Simulation summary

caesium selenocyanate (space group P4/nmm); r2SCAN+rVV10; magnetic moment 0.00 μB per atom
Ga₂InLuO₆ (space group Cm); r²SCAN; magnetic moment 0.00 μB per atom
NbI₂Cl₃ (space group C222₁); r2SCAN+rVV10; magnetic moment 0.00 μB per atom
Bi₂Na₅H (space group C2/m); r²SCAN; magnetic moment 0.00 μB per atom
AlNiSi (space group P4/nmm); r²SCAN; magnetic moment 0.00 μB per atom
double perovskite AgRb₂SbCl₆; HSE06; magnetic moment 0.00 μB per atom
BSb (space group P63mc); HSE06; magnetic moment 0.00 μB per atom
RuTcTa₂ (space group Fm-3m); r²SCAN; magnetic moment 0.00 μB per atom
bismuth sulfide iodide (space group P4/mmm); r2SCAN+D4; magnetic moment 0.00 μB per atom
CoNi₂KO₆ (space group P-31m); r2SCAN+U; magnetic moment 0.00 μB per atom
Cs2SnGeCl6 (space group R3m); r2SCAN+rVV10; magnetic moment 0.00 μB per atom
Pd₃K₂Te₄ (space group Fddd); r²SCAN; magnetic moment 0.00 μB per atom
TaKB₂O₆ (space group Pmn2₁); r2SCAN+rVV10; magnetic moment 0.00 μB per atom
Tc₂TaAs (space group Fm-3m); r²SCAN; magnetic moment 0.00 μB per atom
NiGe₂S₂ (space group P2₁/c); r²SCAN; magnetic moment 0.00 μB per atom
Cu₂LaNaP₂ (space group P-3m1); r²SCAN; magnetic moment 0.00 μB per atom
NaInCl2 (space group P4/mmm); r2SCAN+rVV10; magnetic moment 0.00 μB per atom
Na2PtO2 (space group Immm); r²SCAN; magnetic moment 0.00 μB per atom
K2NiP (space group P-6m2); r²SCAN; magnetic moment 0.00 μB per atom
ZnMoO4 (space group Fd-3m); r²SCAN; magnetic moment 0.00 μB per atom
K2LiAlH3F3 (space group R-3m); r2SCAN+rVV10; magnetic moment 0.00 μB per atom
potassium pentafluorodistannate(II) (space group P-1); r2SCAN+rVV10; magnetic moment 0.00 μB per atom
LiGe2N3 (space group Imm2); r2SCAN+rVV10; magnetic moment 0.00 μB per atom
Pd₂YCa (space group Fm-3m); r²SCAN; magnetic moment 0.00 μB per atom